Computed values

Cu₉Zn₂Ge (P4/mmm)
functional: DFT (r2SCAN)
Cu–Cu nearest-neighbor distance: 2.55 Å
shortest Cu–Zn distance: 2.55 Å
shortest Cu–Ge distance: 2.57 Å

BaPd₃Au₂ (P6/mmm)
functional: DFT (r2SCAN)
remark: metallic, and in good metals electrons carry most of the heat
bulk-to-shear modulus ratio: 2.50
longitudinal wave speed cL: 3.75 km/s
shear sound velocity: 1.91 km/s
mean sound velocity vm: 2.14 km/s
ΘD: 233 K
κL,min: 0.56 W/m·K